Computed values

According to HSE, C_O-H complex near the a-Al2O3/a-InGaZn4O7 interface (6.6 Å into the amorphous InGaZn4O7 from interface 1) (remark: one site in one model; the passivant doesn't stay bonded at the defect; this method missed its lab check) has an isotropic C-13 hyperfine coupling of the atom with the largest spin density, charge state +2 of 53.6 MHz.

At the GGA-PBEsol level, the band of the antisymmetric Ta-O stretch of OH bonded to Ta (mixed with the bend of OH bonded to Ta; one mode per cell) at the reacting site before the step Ta-O-H* + HfCl4 → Ta-O-HfCl3* + HCl (earlier: TaCl5 binds at O-H and loses Cl as HCl, then H2O replaces the grafted group's Cl with OH, releasing HCl (four times)) on Q³ α-cristobalite SiO2(101) surface (4.9 SiOH nm⁻²) (1.6 nm² cell) shows a ⟨d⟩ of the stretching bonds of 1.997 Å.

According to DD-PBE0 on HSE06 geometries, an oxygen–tungsten defect pair (O_i–W_Hf) in ordered Hf0.5Zr0.5O2 in Pc (polar orthorhombic phase, Hf and Zr in alternate (001) planes, charge -2, spin 1, about C1 symmetry, nucleus: Zr with 8 O at 2.06 to 2.87 Å, 3.51 Å from the atom with the most spin) (remark: hardly checked against measurements for such a metal; the isotropic part is numerically unsure by about 3 MHz; the isotropic part lacks core polarization) has a ⁹¹Zr Fermi contact term A_iso of -5.43 MHz.

According to ωB97M-V//r2SCAN+rVV10, ZrCl4 on GaN(0001) with a 3/4-monolayer H termination on surface Ga (25% of top Ga uncapped) (coverage 0.95 per nm², intact) (remark: not checked against measurements; the slab has an unscreened polarization field; a bond of the surface opens) has an E_slab+ads − E_slab − E_ads,free of -2.25 eV.

According to harmonic transition-state theory on RPBE//rev-vdW-DF2, SiH2Cl2(ads) → SiHCl2(ads) + H(ads) on TiSi2(111) (C54 phase, Si termination, I precoverage 5.9 nm⁻²) (1.36 nm² cell) (remark: the surface itself rearranges; the layer rearranges into a lower form than its reference; the layer has a lower arrangement that the search missed; counts from the reactant's rearranged layer; the top may be too high, as its layer is in a higher form than the reactant's; the reactant is unbound in this method, so this means little) has a log10(kf/s⁻¹) at 200 °C of -4.5, a log10(kf/s⁻¹) at 300 °C of -1.7 and a log10(kf/s⁻¹) at 400 °C of 0.3.

At the PBE0-D3(BJ)/SMD//B3LYP-D4 level, the aqueous-phase oxidation of Cd(OH)(H2O)2-TeH (a model cluster for CdTe) with Br2 at the Cd-Te bond (3 further explicit waters, etchant at 1 mol/L, multistep oxidation) (remark: this method missed its lab check; a structure keeps a stray imaginary mode; includes the metal's uptake of water; the metal may hold too few waters) shows a Gibbs free energy of the reactant complex relative to the separated reactants at 25 °C of -2.4 kJ/mol, a ΔG(INT1) relative to the separated reactants, bond intact and no new ligand but water on the metal, 25 °C of -105.2 kJ/mol, a ΔG_INT2 vs. infinitely separated reactants, intact bond and no new non-aqua ligand at the metal after oxidant scission, 25 °C of -122.6 kJ/mol, a Gibbs energy of the third intermediate relative to the separated reactants (with the bond whole and no new group other than water on the metal after the oxidant has split, 25 °C) of -173.0 kJ/mol and a relative Gibbs energy of the post-reaction complex (25 °C, separated reactants as zero) of -199.3 kJ/mol.

According to PBE0-D3(BJ)/SMD//B3LYP-D4, F⁻-induced rupture of the Si–Si bond in the model silicon cluster SiH(OH)2-SiH3 in water with NH4⁺ present (3 further explicit waters, etchant at 1 mol/L, its parts already together, associative path) (remark: this method missed its lab check) has an activation free energy at 25 °C (largest rise from the reactants or any earlier minimum) of 50.6 kJ/mol and a log10 of the pseudo-first-order Eyring rate constant per bond in s⁻¹ at 25 °C and 1 mol/L preassociated etchant of 3.9.

At the PBEsol on HSE06 geometries level, an O vacancy (charge 0; 1.7 Å into the amorphous Al2O3 from the interface at the N face (000-1) of Al0.25Ga0.75N; nearest its centre are H at 0.4 Å, Al at 1.9 Å and Al at 2.0 Å) in a stack of Al2O3 on Al0.25Ga0.75N(0001) (remark: atoms' shifts narrowly missed their lab check; one small model of the interface; the glass has partly ordered; atoms move off their sites; a bond of the stack has broken) shows a defect-induced O 1s core-level binding-energy shift without final-state effects, for an individual atom 2.9 Å from the defect centre of 0.51 eV, a defect-induced O 1s BE shift without final-state effects (mean of 2 atoms 3.1 Å from the defect center, lower signed value of the 2 site types there) of 0.28 eV, an initial-state O 1s BE shift due to the defect for the atom with the higher of 2 distinct values 3.1 Å from its center of 0.59 eV, an initial-state N 1s core-electron binding energy shift (ΔCEBE) induced by the defect on one atom lying 3.1 Å from its centre, the lower in value of 2 classes at that radius of -0.05 eV, an initial-state N 1s BE shift due to the defect for the atom with the higher of 2 distinct values 3.1 Å from its center of 0.02 eV and a defect-induced Al 2p core-level binding-energy shift without final-state effects, for an individual atom 3.3 Å from the defect centre of 0.24 eV.

At the r2SCAN+rVV10 level, an isolated Ru adatom at the B-type step (triangular microfacet) on Mg(0001) (remark: this method missed its lab check on barriers; the search for paths was incomplete; the adatom is metastable, as it's lower once it enters or rearranges the surface; it may sink or react before it hops; a saddle lies slightly off the traced path; a lower route may have been missed; functionals disagree on its spin) shows a descent saddle-point energy for the hop mechanism, relative to the upper-edge adsorption site of 0.821 eV.

At the HSE level, a vacancy–beryllium defect pair (Vac_O–Be_Ga) in β-Ga2O3 (charge 0, spin 1/2, on the Ga site with 4 O at a mean 1.84 Å and the O site with 3 Ga at a mean 1.91 Å, about Cs symmetry, nucleus: Ga with 4 O at 1.83 to 1.86 Å, 3.31 Å from the atom with the most spin, mean of 2 alike) (remark: this charge is never the stable one; the isotropic part lacks core polarization) shows a smallest-magnitude principal value of the ⁶⁹Ga hyperfine tensor of 74.8 MHz, a ⁶⁹Ga principal hyperfine coupling constant (second largest in magnitude) of 75.0 MHz and a largest-magnitude principal value of the ⁶⁹Ga hyperfine tensor of 80.0 MHz.

At the DD-r2SCAN level, a lithium–boron defect pair (Li_Mg–B_Mg) in periclase (MgO) (in its lowest form at each charge) (remark: the supercell may bias an open shell's anisotropy; not checked against measurements) shows a minimum dE_f/dε over defect orientations for biaxial tensile strain in the (001) plane, q = -1, EF at the VBM of -26 meV/%, a biaxial strain coefficient of the defect formation energy ((001) plane, tensile positive), highest value over all orientations, charge state -1, Fermi energy at the valence-band edge of 7 meV/%, a strain derivative of the defect formation energy for uniaxial stress along [110] (tensile strain positive), charge state -1, EF at the VBM, minimum over defect orientations of -47 meV/% and a maximum strain derivative of the defect formation energy over orientations, uniaxial tension along [110], charge state -1, Fermi level at the VBM of 45 meV/%.

According to ωB97M-V/SMD//B3LYP-D4, wet-chemical scission of the hafnium silicate model compound Hf(OSiH3)2(OH)–OSiH3 at its Hf–O linkage by HF combined with H3O⁺ in aqueous medium (3 further explicit waters, etchant at 1 mol/L, its parts already together, a path on which the metal first binds the new group) (remark: this method missed its lab check; the metal has fewer neighbors than in many solids, so may react far more easily than its film; the metal may hold too few waters; ωB97M-V's barriers on metals are below measured ones; forms with a further bridge, which can be much lower, were left out) has a Gibbs free energy barrier at 25 °C (largest rise from the reactants or any preceding minimum, including off-path minima) of 29.0 kJ/mol and a log10 of the pseudo-first-order Eyring rate constant per bond in s⁻¹ at 25 °C and 1 mol/L preassociated etchant of 7.7.

According to LC-ωPBE-D3(BJ)/SMD//B3LYP-D4, the aqueous reaction HF + H16GeOSi9 (SMILES [OH][Ge]12[SiH2][SiH]3[SiH2][SiH]([SiH2][SiH]([SiH2]3)[SiH2]1)[SiH2]2) → H17FGeOSi9 (SMILES [OH][Ge]1([F])[SiH2][SiH]2[SiH2][SiH]([SiH3])[SiH2][SiH]([SiH2]2)[SiH2]1) (undissociated molecules at 1 mol/L in pure water, no explicit solvent) (remark: checked against only a few measurements; the continuum hydrates HF too weakly) has a ΔG_rxn at 25 °C of -4.7 kJ/mol.

At the HSE level, a germanium–carbon defect pair (Ge_Zr–C_O) in monoclinic ZrO2 (charge -1, spin 1/2, on the O site with 4 Zr at a mean 2.21 Å, about C1 symmetry, nucleus: Zr with 6 O at 2.02 to 2.34 Å and 1 C at 2.32 Å, 2.32 Å from the atom with the most spin) (remark: this charge is never the stable one) shows a Nf↑ − Nf↓ in the atom's PAW sphere of 0.001 electrons.

At the DD-RSH-CAM level, Be on Sb's site in stibnite Sb2S3 in Pnma (on the 4c site with 6 S neighbours at a mean 2.84 Å) shows a distance between Be and its nearest neighbor S in the +1 charge state of 2.08 Å, a distance of the Be atom from the lattice site, charge +1 of 0.71 Å, a distance between Be and its nearest neighbor S in the -1 charge state of 2.02 Å and a distance of the Be atom from the lattice site, charge -1 of 1.09 Å.

According to PBE0-D4//rev-vdW-DF2, FeRu2(CO)12(cr) (molecular crystal, space group Aea2, 4 formula units per primitive cell) (remark: the same calculation in rev-vdW-DF2 missed its lab check on differences between like compounds; melting and decomposition are ignored; this method overstates metal-organics' vapor pressures, on average over tenfold; a very soft mode may overstate the entropy and pressure) has a log₁₀[p_vap(0 °C)/Pa] of 0.4, a log₁₀[p_vap(25 °C)/Pa] of 1.9, a log₁₀[p_vap(50 °C)/Pa] of 3.2, a log₁₀[p_vap(100 °C)/Pa] of 5.3 and a T_sub at a vapor pressure of 1 Torr of 302 K.